Simulation summary

reaction Mo((CH3)3CN)2(N(CH3)2)2* → Mo((CH3)3CN)2(N(CH3)2)* + N(CH3)2* on Mo(110) precovered with 9.1 NH per nm², 1.75 nm² surface supercell by rev-vdW-DF2 (remark: this method missed its lab check on clean surfaces' barriers; the layer rearranges into a higher form than its reference, and a lower one may exist) => energy of the transition state relative to the gas-phase reactant -0.23 eV
reaction Ru(cymene)(chd)* → Ru(cyclo[CH2CHCHCHCHCH])(cymene)* + H* on Ru(0001) precovered with 0.6 cymene per nm², 1.59 nm² cell, chd: 1,3-cyclohexadiene, cymene: p-cymene by RPBE//rev-vdW-DF2 (remark: any barrier to entering the layer is left out; the top lies below the separated reactants or products) => energy of the transition state relative to the gas-phase reactant 1.54 eV